compound; case; theory; remark; result
an O vacancy near the interface of nitrided SiO2 on Si(001); 0.9 Å into the Si from interface 1, at a site bonded to 2 Si; DFT-HSE06; one site in one model; "net spin moment (charge state 0) 0.00 μB; shortest distance across the vacancy, Si-Si (charge state 0) 2.54 Å"
near-interface oxygen vacancy in a-La2O3/a-HfO2; 3.5 Å from interface 1 in a-La2O3, coordinated by 4 La; DFT-HSE06; one site in one model; "net spin moment (charge state -2) 0.00 μB; shortest distance across the vacancy, La-La (charge state -2) 3.67 Å; largest Hirshfeld spin of one atom, on La (charge state -2) 0.17 μB"
free-standing puckered SnSe ML with Si at one Sn site; -; DFT-HSE06; such sites, shapes and spins missed their lab check; "net spin moment (charge +2) 0.0 μB; distance from the Si atom to its nearest neighbour, Se (charge +2) 2.26 Å; Bader charge of the Si atom (charge +2) 2.21 e; net spin moment (charge +1) 1 μB; distance from the Si atom to its nearest neighbour, Se (charge +1) 2.28 Å; Bader charge of the Si atom (charge +1) 1.55 e"
Ga vacancy (V_Ga) near the heterojunction of pseudomorphic Al0.25Ga0.75N with GaN(0001); interface 1: Ga-polar GaN(0001) against Al0.25Ga0.75N, site 6.2 Å into GaN with 4 N neighbours; DFT-HSE06; one site in one model; "net spin moment (charge state -1) 2 μB; shortest distance across the vacancy, N-N (charge state -1) 3.41 Å; largest Hirshfeld spin of one atom, on N (charge state -1) 0.74 μB"
near-interfacial V_O defect with one N atom added, a-SiO2 on a-InGaZnO4; 3.1 Å deep in a-InGaZnO4, measured from interface 2; DFT-HSE06; "one site in one model; the passivant doesn't stay bonded at the defect; its depth differs with its charge"; "net spin moment (charge state +5) 0.00 μB; length of the N atom's shortest bond, to O (charge state +5) 1.238 Å; intrinsic atomic orbital (IAO) charge of the N atom (charge state +5) 0.36 e"
a Ge dangling bond (backed by three O) with added NH2 near the interface of GeO2 on Ge(001); 3.6 Å into the amorphous GeO2 from interface 2; DFT-HSE06; one site in one model; net spin moment (charge state 0) 0.00 μB
V_C near the interface of SiO2 on the 4H polytype of SiC, (11-20) face; at a depth of 5.3 Å in the 4H-SiC from interface 1, site bound to 4 Si; DFT-HSE06; one site in one model; "net spin moment (charge state -2) 0.00 μB; shortest distance across the vacancy, Si-Si (charge state -2) 2.44 Å"
V_O near the a-SiO2/β-Ga2O3(-201) interface; 5.7 Å from interface 1 in a-SiO2, coordinated by 2 Si; DFT-HSE06; one site in one model; "net spin moment (charge state 0) 0.00 μB; shortest distance across the vacancy, Si-Si (charge state 0) 2.43 Å"
oxygen vacancy with an added fluorine atom near the interface of monoclinic HfO2(001) deposited on amorphous SiO2; 2.0 Å deep in a-SiO2, measured from interface 1; DFT-HSE06; one site in one model; "net spin moment (charge state +1) 0.00 μB; length of the F atom's shortest bond, to Si (charge state +1) 1.588 Å; intrinsic atomic orbital (IAO) charge of the F atom (charge state +1) -0.55 e"
interstitial H near the interface of SiO2 on GaN(1-100); 0.1 Å into the amorphous SiO2 from interface 1, bonded to 1 N at charge +1, bonded to 1 N at charge -1; DFT-HSE06; "one site in one model; the H stays a proton, with its electrons on the stack's own atoms"; "net spin moment (charge state 0) 1 μB; length of the H atom's shortest bond, to N (charge state 0) 1.019 Å; intrinsic atomic orbital (IAO) charge of the H atom (charge state 0) 0.29 e; largest Hirshfeld spin of one atom, on Ga (charge state 0) 0.36 μB"
a Ga vacancy near the interface of Al2SiO5 on GaN(0001); 3.5 Å into the GaN from interface 1, the Ga face, (0001), of GaN against Al2SiO5, at a site bonded to 4 N; DFT-HSE06; "one site in one model; the defect moves or rebonds away from this site"; "net spin moment (charge state +4) 1 μB; shortest distance across the vacancy, N-N (charge state +4) 1.42 Å; largest Hirshfeld spin of one atom, on N (charge state +4) 0.44 μB"
near-interfacial V_O defect with one F atom added, a-ZrO2 on a-SiO2; 0.3 Å deep in a-ZrO2, measured from interface 1; DFT-HSE06; one site in one model; "net spin moment (charge state -1) 0.00 μB; length of the F atom's shortest bond, to Si (charge state -1) 1.609 Å; intrinsic atomic orbital (IAO) charge of the F atom (charge state -1) -0.51 e"
substitutional Hf on the Si site near the interface of orthorhombic Hf0.5Zr0.5O2(100) on amorphous SiO2; 1.2 Å from interface 2 in a-SiO2, coordinated by 4 O; DFT-HSE06; "one site in one model; its rebonding leaves an atom further out short of a bond"; "net spin moment (charge state +2) 0.00 μB; length of the Hf atom's shortest bond, to O (charge state +2) 1.930 Å; intrinsic atomic orbital (IAO) charge of the Hf atom (charge state +2) 1.64 e"
N dangling bond (backed by two Si) with added H near the interface of Si3N4 on the polar faces of Al0.25Ga0.75N; interface 1, a-Si3N4 on the metal face of Al0.25Ga0.75N(0001), 2.8 Å into the Si3N4; DFT-HSE06; one site in one model; net spin moment (charge state 0) 0.00 μB
one Cl atom on free-standing graphene with a V2 defect; at its landing site; rev-vdW-DF2 on r²SCAN+rVV10 geometries; the spin state depends on the k-mesh; net spin moment 0.00 μB
As dangling bond (backed by two Ga) with S in place of the As near the interface of Al2O3 on As-terminated GaAs(001); top interface Al2O3/GaAs(001) with As termination, no. 1, 0.7 Å on the GaAs side; DFT-HSE06; one site in one model; "net spin moment (charge state +2) 0.00 μB; length of the S atom's shortest bond, to As (charge state +2) 2.349 Å; intrinsic atomic orbital (IAO) charge of the S atom (charge state +2) -0.20 e"